First-principles data

We ran HSE06 on r2SCAN geometries on an O atom (bonded to 3 In and 1 Ga; 3.02 Å from the defect) at interstitial H (charge -1; as a hydroxyl; nearest metals In at 2.5 Å, In at 2.5 Å, In at 2.7 Å, Zn at 2.8 Å and Zn at 2.8 Å) in amorphous InGaZnO4 (cooled at 3 K/ps) (remark: such values missed their lab check; a learned potential made the glass; it may ionize in a larger cell; metals trap two of the electrons, and in HSE06 such forms are almost never as stable as charge +1; includes a lasting rearrangement of the glass) and found that its ¹⁷O NMR quadrupolar coupling parameter C_Q is -2.59 MHz.